{"formula": "CaSr₂O₃", "sg": "P3̄m1", "case": "(101̄2) face", "xc": "r2SCAN", "ionization potential [eV]": 3.9}
{"formula": "WNiCa₂O₆", "sg": "P2₁/c", "case": "(010) face", "xc": "r²SCAN+U", "ionization potential [eV]": 6.5}
{"formula": "CaBe2N2", "sg": "I4/mcm", "case": "(001) surface", "xc": "r2SCAN", "ionization potential [eV]": 2.0}
{"formula": "V₂O₅", "sg": "Pnma", "case": "(001) face", "xc": "r²SCAN+D4", "ionization potential [eV]": 9.1}
{"formula": "VBa₂O₄", "sg": "P2₁/c", "case": "(001) face", "xc": "r²SCAN+U+rVV10", "ionization potential [eV]": 1.4}
{"formula": "BeMgO₂", "sg": "Pna2₁", "case": "(100) face", "xc": "r2SCAN", "ionization potential [eV]": 5.8}
{"formula": "CdAg₂SiTe₂S₂", "sg": "C2", "case": "(100) face", "xc": "r²SCAN+rVV10", "ionization potential [eV]": 5.0}
{"formula": "ZnGaPS", "sg": "Pmn21", "case": "(010) surface", "xc": "r2SCAN", "ionization potential [eV]": 5.5}
{"formula": "SrGa(HAsO₄)(AsO₄)·2H₂O", "sg": "P2₁", "case": "(102̄) face", "xc": "r²SCAN+rVV10", "ionization potential [eV]": 6.7}
{"formula": "BiInTe", "sg": "P21/m", "case": "(100) surface", "xc": "r2SCAN", "ionization potential [eV]": 5.1}
{"formula": "InGa3As4", "sg": "I-42m", "case": "(102) surface", "xc": "r2SCAN", "ionization potential [eV]": 5.2}
{"formula": "V₃K₂O₈", "sg": "P4bm", "case": "(100) face", "xc": "r2SCAN", "ionization potential [eV]": 4.6}
{"formula": "K2PbO2", "sg": "P-1", "case": "(01-1) surface", "xc": "r²SCAN+rVV10", "ionization potential [eV]": 3.6}
{"formula": "NpLa₂O₆", "sg": "C2/m", "case": "(111̄) face", "xc": "r2SCAN", "ionization potential [eV]": 5.4}
{"formula": "Ga₂ZnO₄ spinel", "case": "(100) face", "xc": "r²SCAN+U", "ionization potential [eV]": 6.3}
{"formula": "Ho2CF2", "sg": "P-3m1", "case": "(0001) surface", "xc": "r²SCAN+rVV10", "remark": "4f levels left out", "ionization potential [eV]": 4.1}
{"formula": "Zn₂OS", "sg": "I4̄2d", "case": "(102) face", "xc": "r²SCAN+rVV10", "ionization potential [eV]": 6.2}
{"formula": "Hf₃Lu₄O₁₂", "sg": "P1̄", "case": "(111) face", "xc": "r2SCAN", "ionization potential [eV]": 6.4}
{"formula": "VY₆O₁₂", "sg": "R3̄", "case": "(213̄1) face", "xc": "r2SCAN", "ionization potential [eV]": 5.9}
{"formula": "Na3Zn2SbO6", "sg": "C2/m", "case": "(131) surface", "xc": "r2SCAN", "ionization potential [eV]": 5.0}
{"formula": "NiSnB₂O₆", "sg": "R3̄", "case": "(101̄4) face", "xc": "r2SCAN", "ionization potential [eV]": 6.8}
{"formula": "GdLi₃As₂", "sg": "P3̄m1", "case": "(0001) face", "xc": "r2SCAN", "ionization potential [eV]": 3.1}
{"formula": "HgCd2O3", "sg": "R-3m", "case": "(10-14) surface", "xc": "r2SCAN", "ionization potential [eV]": 5.2}
{"formula": "AlYN₂", "sg": "Pna2₁", "case": "(100) face", "xc": "r2SCAN", "ionization potential [eV]": 3.2}